With PBE+D3(BJ), we obtain for Mo3WSe8 [Imm2] (+3.6% biaxial strain in the (010) plane, other dimensions held) a computed band gap of 0.6 eV.

Calculations on hcp metallic silver with GGA-PBEsol yield a lowest Γ-point phonon frequency excluding acoustic modes (imaginary reported as negative) of 69.12 cm⁻¹.

Calculations on Pb4SnS2Te3 [C2/m] (-0.5% biaxial strain in the (001) plane) with GGA-PBEsol yield a largest Te–ligand distance in the first coordination shell of 3.264 Å and a strain perpendicular to the (001) plane of 0.307 %.

Calculations on ZnMgAs₂O₇ [C2/m, no. 12] (C2-type order, 67% pairs of dissimilar atoms) with PBE+D4 (remark: doubtful: it includes the strain energy of another functional's geometry) yield a formation energy per atom of -1.6 eV atom⁻¹.